HSE06 predicts that trigonal Be1 Se1 Te1 Zn1 (P3m1, no. 156) has a calculated band gap E$_g$ of 2.05 eV. SevenNet-0 (machine-learned potential) gives tetragonal Ga4 Mn5 Zn1 (P4/mmm, no. 123) (+1.6% biaxial strain in the (001) plane) an energy relative to the unstrained structure of 2.111 meV/atom and a mean in-plane normal stress in the tension-positive convention of 1.539 GPa. HSE06 gives Mg2Y6N (Fm-3m) (-2.4% biaxial strain in the (001) plane, other dimensions held) a calculated band gap E$_g$ of 0.00 eV. mBEEF gives V7Co (Pm-3) a DOS within ~0.2 eV of E$_F$ of 1.146 states/eV per atom. r2SCAN+rVV10 gives trigonal ordered Hg$_{0.125}$Mg$_{0.875}$S$_{0.75}$Se$_{0.25}$ (P3m1, no. 156) a direction-averaged hole mass m$_h$ (harmonic mean) of 0.526 m_0. PET-MAD-S 1.6 (machine-learned potential) gives rhombohedral Ag2 Al1 Cl6 Na1 (R3, no. 146) (+1.6% biaxial strain in the (10-10) plane) an energy relative to the unstrained structure of 1.450 meV/atom and a mean in-plane normal stress in the tension-positive convention of 0.651 GPa. PBEsol+D3(BJ)-ATM+SOC gives U2W (I4/mmm) a DOS within ~0.2 eV of E$_F$ of 2.254 states/eV per atom and an avg. Fermi velocity v$_F$ of 2.083 10⁵ m/s. MACE-MPA-0 (machine-learned potential) gives YLuTi2O7 (C2) an E$_{form}$ of -3.53 eV atom⁻¹. GW (G0W0@r2SCAN) gives monoclinic Hf1 S8 Se2 Sn4 (C2/m, no. 12) a calculated E$_g$^dir of 2.026 eV. r2SCAN+SOC predicts that BaRh3Sn2 (P6/mmm) (-3% biaxial strain in the (11-20) plane, other dimensions held) has a DOS within ~0.2 eV of E$_F$ of 0.283 states/eV per atom, an energy relative to the unstrained structure of 38.99 meV/atom and a mean in-plane normal stress in the tension-positive convention of -10.68 GPa. SG4 gives Bi2TeO6 (Cmce) a m$_e$* of 0.45 m_0. MS1 predicts that monoclinic ordered In$_{1.5}$Al$_{0.5}$NAs (Cm, no. 8) has a DOS within ~0.2 eV of E$_F$ of 0.043 states/eV per atom. r²SCAN predicts that trigonal Ge1 In1 P1 (P3m1, no. 156) has an E$_{form}$ of 0.04 eV atom⁻¹. MACE-MPA-0+D3(BJ) (machine-learned potential) gives trigonal Na2 Se2 Sr1 (P$\bar{3}$m1, no. 164) a G$_{VRH}$ of 21.08 GPa, a Young's modulus (Voigt–Reuss–Hill average) of 52.90 GPa, a single-crystal elastic constant C11 of 64.96 GPa, a single-crystal elastic constant C12 of 22.77 GPa, a single-crystal elastic constant C13 of 23.51 GPa and a single-crystal elastic constant C33 of 54.56 GPa. HSE06 gives monoclinic Ca1 Fe1 O1 Te1 (P2$_1$/m, no. 11) (+1% biaxial strain in the (001) plane) a calculated band gap E$_g$ of 2.59 eV. GGA-PBEsol gives rhombohedral ordered Sn$_{0.5}$Ge$_{0.5}$Sc$_2$Se$_4$ (R3m, no. 160) a volume of 25.8 Å^3/atom. SCAN+rVV10 predicts that Nb2MoCo (P4/mmm) has a volume of 15.5 Å^3/atom. LDA predicts that MnCu4Cd5 (P4/mmm) has a DOS within ~0.2 eV of E$_F$ of 0.402 states/eV per atom and a maximum local spin moment of 3.099 Bohr magnetons. HISS gives orthorhombic C$_4$H$_{10}$N$_2$O$_4$ (Pccn, no. 56) (+2% biaxial strain in the (010) plane) a calculated E$_g$^dir of 7.919 eV. GGA-PBEsol gives trigonal Cd1 O6 Se1 Ti1 (P$\bar{3}$1c, no. 163) (on the lattice of CdTiTeO6) a m$_e$* of 0.46 m_0. GGA-PBEsol gives orthorhombic Ga2 Te3 (Imm2, no. 44) a volume of 30.6 Å^3/atom. r²SCAN gives hexagonal C1 Cu1 N1 (P6mm, no. 183) (+2.4% biaxial strain in the (11-20) plane) a lattice strain perpendicular to the (11$\bar{2}$0) planes of -0.995 %. GGA-PBEsol predicts that hexagonal Ir1 Si1 V1 (P$\bar{6}$2m, no. 189) has a volume of 13.6 Å^3/atom. GGA-PBEsol gives monoclinic ordered Cd$_{0.2}$Mg$_{0.8}$Se$_{0.6}$Te$_{0.4}$ (Cm, no. 8) an E$_{form}$ of -0.95 eV atom⁻¹. r²SCAN gives tetragonal Mn1 O6 Ru1 Sr2 (I4/m, no. 87) (remark: not the ground state; doubtful: the run may have ended in a false, metastable or unconverged electronic or spin state) a volume of 11.6 Å^3/atom. MACE-MPA-0 (machine-learned potential) predicts that NbFe3 (Pm-3m) has a volume of 12.6 Å^3/atom. HSE06+D3(BJ) gives C6H14AgN4O12 (P-1) (+2% biaxial strain in the (001) plane, other dimensions held) a calculated band gap E$_g$ of 0.00 eV. OFR2 gives orthorhombic ordered AlP$_{0.5}$As$_{0.5}$ (Pmn2$_1$, no. 31) (-2.4% uniaxial strain along [010]) a m$_e$* of 0.34 m_0. MACE-MPA-0+D3(BJ) (machine-learned potential) gives orthorhombic Bi1 O4 Sb1 (Cmc2$_1$, no. 36) a bulk modulus B$_0$ of 116 GPa. PET-OMat-S (machine-learned potential) gives AgIn3As2Te2 (P-4m2) a bulk modulus B$_0$ of 41 GPa. HSE06 gives HfZrSi2C4 (P3m1) a calculated band gap E$_g$ of 1.47 eV. PET-OMAD-S+D3(BJ) (machine-learned potential) predicts that monoclinic As2 B3 Ga1 N1 P1 (Cm, no. 8) has a bulk modulus B$_0$ of 159 GPa.